Simulation summary

EAM (force field) run on hcp Ni finished: E − E_bcc = -45.77 meV per atom
optB88-vdW run on In (R-3m) (remark: doubtful: it includes the strain energy of another functional's geometry) finished: E − E_bcc = -5.27 meV per atom
spline MEAM (force field) run on Ta (Fm-3m) finished: E − E_bcc = 214.1 meV per atom
r2SCAN meta-GGA run on hcp Nb (remark: doubtful: it includes the strain energy of another functional's geometry) finished: E − E_bcc = 309.1 meV per atom
MEAM (force field) run on fcc Co, fcc (A1) input geometry finished: E − E_bcc = -43.68 meV per atom
DFT (PBE) run on Cu (#139) (remark: doubtful: it includes the strain energy of another functional's geometry) finished: E − E_bcc = -1.54 meV per atom
MACE-MPA-0 (machine-learned potential) run on Mo (#191) finished: E − E_bcc = 369.9 meV per atom